Computed values

Y4CN (space group Imma), (011) surface, ending in half a plane of C over 3 Y by DFT-r2SCAN → work function 3.95 eV
Sc2NiCuGa4 (space group Amm2), (001) surface, ending in Cu over 2 Ga and, on the other side, ending in Ni over 2 Ga by DFT-r2SCAN → mean surface energy 1.39 J/m², mean tensile surface stress averaged over directions 1.2 N/m